- hydroxylated wurtzite ZnO(0001), with 5.6 bridging OH per nm², band of the antisymmetric Si-C stretch of CH3 bonded to Si (mixed with the rock of CH3 bonded to Si; 2 modes per cell) at the reacting site after the step O-H* + SiMe3(NMe2) → O-SiMe3* + HNMe2, 1.1 nm² cell: DFT (PBEsol) (remark: not checked against measurements; the slab has an unscreened polarization field; the product may have lower forms) infrared intensity I_⊥ (per cell, field perpendicular to the surface plane) 0.1 km/mol
- clean Mo(110), band of the symmetric stretch of H bonded to B and Mo (mixed with the antisymmetric stretch of H bonded to B and Mo; the highest in wavenumber of 3 such; one mode per cell) at the reacting site after the step BH3 → BH2* + H*, slab model with a cell area of 1.1 nm²: rev-vdW-DF2 (remark: not checked against measurements; the product may have lower forms) infrared intensity I_⊥ (per cell, field perpendicular to the surface plane) 0.0 km/mol
- amorphous InGaZnO4 with 6.9 OH per nm², band of the Ga-O stretch of O bonded to Ga and Si (mixed with the antisymmetric Si-O stretch of O bonded to Ga and Si; the higher in wavenumber of 2 such; one mode per cell) at the reacting site after the step O-H* + O-SiMe2(NMe2)* → (O)2SiMe2* + HNMe2 (earlier: SiMe2(NMe2)2 binds at O-H and loses NMe2 as HNMe2), 1.2 nm² cell: rev-vdW-DF2 (remark: not checked against measurements; one small patch, and a learned potential made the glass; the product may have lower forms) infrared intensity I_⊥ (per cell, field perpendicular to the surface plane) 2.6 km/mol
- clean Al(111), band of the rock of CH3 bonded to N (the 3rd highest in wavenumber of 3 such; one mode per cell) at the reacting site before the step SiMe3* → SiMe2* + Me* (earlier: SiMe3(NMe2) dissociates at its bond to NMe2), slab model with a cell area of 1.1 nm²: r2SCAN+rVV10 (remark: not checked against measurements) infrared intensity I_⊥ (per cell, field perpendicular to the surface plane) 0.0 km/mol
- β-Si3N4(0001) with 6.0 NH2/nm² and 6.0 NH/nm², band of the scissor of NH2 bonded to Si (5 modes per cell) at the reacting site before the step N-H* + Hf(NMe2)4 → N-Hf(NMe2)3* + HNMe2, slab model with a cell area of 1.5 nm²: DFT (PBEsol) (remark: not checked against measurements; rough, from few k-points) sum of the two in-plane components of the infrared intensity per cell 42 km/mol
- OH-terminated α-cristobalite SiO2(101) with 4.9 single Si-OH groups per nm², band of the O-H stretch of weakly hydrogen-bonded OH bonded to Si (the higher in wavenumber of 2 such; one mode per cell) at the reacting site after the step O-SiMe3* + ZnEt2 → O-ZnEt* + SiMe3Et (earlier: SiMe3(NMe2) binds at O-H and loses NMe2 as HNMe2), slab model with a cell area of 1.6 nm²: DFT (PBEsol) (remark: not checked against measurements; the product may have lower forms; rough, from few k-points) sum of the two in-plane components of the infrared intensity per cell 360 km/mol
- hydroxyl-covered (0001) face of alpha-Al2O3 with 15.3 bridged OH groups/nm², band of the bend of OH bonded to Mo (one mode per cell) at the reacting site after the step O-MoCl4* + H2O → O-MoCl3(OH)* + HCl (earlier: MoCl5 binds at O-H and loses Cl as HCl), slab model with a cell area of 1.4 nm²: r2SCAN+rVV10 (remark: not checked against measurements; the product may have lower forms) infrared intensity I_⊥ (per cell, field perpendicular to the surface plane) 2.3 km/mol
- Si(111) with each topmost Si atom capped by a single OH group, band of the torsion of OH bonded to Si (2 modes per cell) at the reacting site before the step O-H* + SiMe3(NMe2) → O-SiMe3* + HNMe2, slab model with a cell area of 1.2 nm²: r2SCAN+rVV10 (remark: not checked against measurements; an idealized termination; less sure, as it couples to atoms that were held) infrared intensity I_⊥ (per cell, field perpendicular to the surface plane) 0.1 km/mol
- clean W(110), band of the Mo-O stretch of O bonded to Mo and two W (mixed with the symmetric W-O stretch of O bonded to Mo and two W; one mode per cell) at the reacting site before the step MoO2Cl* → MoO2* + Cl* (earlier: MoO2Cl2 dissociates at its bond to Cl), slab model with a cell area of 1.1 nm²: DFT (PBEsol) (remark: not checked against measurements; other bonds also changed, which the equation doesn't show) infrared intensity I_⊥ (per cell, field perpendicular to the surface plane) 0.0 km/mol
- Ru(0001), with a quarter layer of O in hcp hollows (2×2), band of the C-H stretch of CH3 bonded to N (the 3rd highest in wavenumber of 3 such; one mode per cell) at the reacting site after the step Ti(NMe2)4 → Ti(NMe2)3* + NMe2*, slab model with a cell area of 1.0 nm²: DFT (PBEsol) (remark: not checked against measurements; the product may have lower forms) infrared intensity I_⊥ (per cell, field perpendicular to the surface plane) 53 km/mol
- clean GaN(10-10) slab, band of the symmetric Si-C stretch of CH3 bonded to Si (one mode per cell) at the reacting site after the step SiMe3(NMe2) → SiMe3* + NMe2*, slab model with a cell area of 1.0 nm²: r2SCAN+rVV10 (remark: not checked against measurements; the product may have lower forms) infrared intensity I_⊥ (per cell, field perpendicular to the surface plane) 4.6 km/mol
- hydroxylated (-111) surface of monoclinic HfO2 with 2.3 terminal OH/nm² and 2.3 bridging OH/nm², band of the O-H stretch of OH bonded to Hf (one mode per cell) at the reacting site after the step O-H* + O-Hf(OH)3* → (O)2Hf(OH)2* + H2O (earlier: HfCl4 binds at O-H and loses Cl as HCl, then H2O replaces the grafted group's Cl with OH, releasing HCl (three times)), slab model with a cell area of 1.3 nm²: r2SCAN+rVV10 (remark: not checked against measurements; the product may have lower forms) infrared intensity I_⊥ (per cell, field perpendicular to the surface plane) 90 km/mol
- clean Ir(111), band of the antisymmetric C-H stretch of CH3 bonded to N (2 modes per cell) at the reacting site after the step SiMe3* → SiMe2* + Me* (earlier: SiMe3(NMe2) dissociates at its bond to NMe2), slab model with a cell area of 1.0 nm²: rev-vdW-DF2 (remark: not checked against measurements; the product may have lower forms) infrared intensity I_⊥ (per cell, field perpendicular to the surface plane) 1.0 km/mol
- (OH + H)/GaAs(110) at full coverage (one OH atop each surface Ga, one H atop each surface As), band of the Si-O stretch of O bonded to Ga and Si (mixed with the Ga-O stretch of O bonded to Ga and Si; one mode per cell) at the reacting site after the step O-H* + SiMe3(NMe2) → O-SiMe3* + HNMe2, slab model with a cell area of 1.4 nm²: DFT (PBEsol) (remark: not checked against measurements; the product may have lower forms; rough, from few k-points) sum of the two in-plane components of the infrared intensity per cell 51 km/mol
- hydroxylated monoclinic ZrO2(-111), with 4.5 bridging OH per nm², band of the bend of OH bonded to two Zr (the higher in wavenumber of 2 such; one mode per cell) at the reacting site before the step O-HfCl3* + H2O → O-HfCl2(OH)* + HCl (earlier: HfCl4 binds at O-H and loses Cl as HCl), 1.3 nm² cell: DFT (PBEsol) (remark: not checked against measurements; rough, from few k-points) sum of the two in-plane components of the infrared intensity per cell 85 km/mol